Computed values

| crystal | space group | case | functional | remark | result |
|---|---|---|---|---|---|
| Al1 N1 Ti2 | P6₃/mmc, no. 194 | added Nb atom, on an Al site, having kicked out the Al atom | r²SCAN | - | magnetic moment on the Nb atom 0 Bohr magnetons; defect relaxation volume 16.0 Å3; shortest Nb-Al interatomic distance 2.69 Å; shortest Nb-Ti interatomic distance 2.84 Å |
| glassy LaAlO₃ | - | one Ne atom, lowest-energy site in one cell, centered 2.5 Å from the nearest atom of the pristine glass, shortest contact Ne–O 2.64 Å | rev-vdW-DF2 on r2SCAN+rVV10 geometries | not checked against measurements; a learned potential made the glass; a structure isn't fully relaxed; a lower site may be missing | solution energy (relative to the free gas, negative if bound) 0.47 eV |
| bare wurtzite ZnO(10-10) | - | ordered monolayer of the carboxylic acid C19H38O2 (R-COOH → RCOO* + H*, R = octadecyl, H* on a surface anion), surface density 2.98 molecules per nm², 1 in each cell | r2SCAN+rVV10 on rev-vdW-DF2 geometries | this kind of calculation missed its lab check; such changes were mostly too negative | coating-induced vacuum level shift without band bending -0.72 eV |
| Si0.5Ge0.5(100)-(2×1), with one H on each dimer atom | - | etch step F2(g) → F (on the site's neighbour Si) + F (on the site's own Si), with the surface's Si-Si (the named bond) parted (the first reaction of F2 near the Si-Si back bond of (*GeH)(*Si)2SiH), near the site: one Si that starts bonded to Si at 2.35, Si at 2.36, Si at 2.40 and Ge at 2.41 Å, 1.22 nm² cell | r2SCAN+rVV10 | its k-points omit Γ, so the gap may be too wide; one random arrangement of the alloy | position of the slab's highest filled level prior to reaction, with the vacuum level set to zero -5.06 eV; pre-reaction lowest unoccupied energy level of the slab with respect to vacuum -3.38 eV |
| beta-gallium oxide | C2/m, no. 12 | Zn substitutional on Ga complexed with a Cl substitutional on O, charge +1, spin 1/2, on the Ga site with 4 O at a mean 1.84 Å and the O site with 3 Ga at a mean 1.91 Å, about C1 symmetry, nucleus: O with 2 Ga at 1.90 to 2.01 Å and 1 Zn at 1.93 Å, with the most spin | PBEsol on HSE06 geometries | - | ¹⁷O hyperfine coupling (Axx + Ayy + Azz)/3 -39.6 MHz; uniaxial hyperfine constant b of the oxygen-17 nucleus (A∥ = a + 2b) -72.7 MHz; eQV_zz/h at the ¹⁷O nucleus -4.01 MHz; spin density integrated over the atom's Voronoi cell 0.467 electrons |
| GaN(0001):Cl (3 Cl per 4 top Ga) | - | top Ga atom (originally bonded to 3 N and 2 Cl) carrying 2 Br (the surface has 2 Cl fewer), cell area 1.05 nm² | r2SCAN+rVV10 | the polar slab has an unscreened field | QTAIM charge of the Ga atom 1.63 e; total ligand charge from Bader analysis -1.00 e; outward shift of the Ga atom 0.01 Å; shortest bond length between the Ga atom and the surface 1.96 Å; number of surface atoms still bonded to the Ga atom 3 |
| bilayer of GaSe-type GaInS2 (S-Ga-In-S from the bottom) on PtSe2 sliding from AbC AccA to AbC BaaB stacking | - | registry given bottom first, anions in caps, strained to a shared lattice constant a | HSE06-D3(BJ) on r2SCAN+rVV10 geometries | not checked against measurements | change in the electrostatic potential jump, upper minus lower vacuum -69.2 mV; reversible 2D polarisation P⊥ (half the absolute change in perpendicular dipole moment per unit area) 0.306 pC/m |
| h-BN-like AlN with 8.33% Sb substitution on the cation sublattice, layers constrained to be planar | - | no applied stress, one SQS realization with cell contents Al₄₄Sb₄N₄₈ | r²SCAN | not checked against measurements | lattice parameter a 3.361 Å; unit-cell edge c 4.224 Å |